[WC] ordered NaNbSe1.5S0.5 (11-20) (P3m1), 5.2 Å thick film: ionization potential = 4.27 eV
[LDA] Cd2HgS2Se (100) (Cmc21), 18.9 Å thick film: electron affinity = 5.03 eV
[LDA] SnGeO4 (Pmmm), (001) surface, 9.8 Å film (remark: doubtful: it includes the strain energy of another functional's geometry): surface energy = 1.27 J/m²
[r2SCAN] VPtSe3Te, I(Se) defect (site 3 of 3) in a sheet, 16.7% I doping: height between the outermost atoms = 3.364 Å, mean distance from the doped site to its 3 nearest neighbours = 2.915 Å, change in area per atom = 2.385 %
[PBE0] rutile TiO2 (P42/mnm): calculated band gap = 4.20 eV [observed: band gap = 3.0 eV (rutile)]
[r2SCAN] Ge3Se2Te (010) (P21/m), 6.1 Å thick film (remark: doubtful: it includes the strain energy of another functional's geometry): surface energy = 0.31 J/m²
[rVV10] Ga2Te4Se (C2/m) (remark: doubtful: the gap is so narrow that the bands may be inverted): mean electron mass = 0.28 electron masses
[optB88-vdW] Sr2Rh (311) (Fm-3m), 10.9 Å thick film (remark: doubtful: the cells may differ in a second way, such as a distortion that only some of them made, so their differences needn't come from the stated change): work function = 1.19 eV
[HSE06] Ti5In4, (110) slab, thickness t ≈ 7 Å: density of states within about 0.2 eV of the Fermi level = 0.685 states/eV per atom
[optB88-vdW] Ba4Mg5Y (P4/mmm): density of states within about 0.2 eV of the Fermi level = 0.797 states/eV per atom
[optB88-vdW] PtSnTe (Pca21), (100) surface, 6.5 Å film: density of states within about 0.2 eV of the Fermi level = 0.280 states/eV per atom
[PBEsol] BaGeP2 (I-42d), (110) surface, 10.2 Å film: ionization potential = 4.15 eV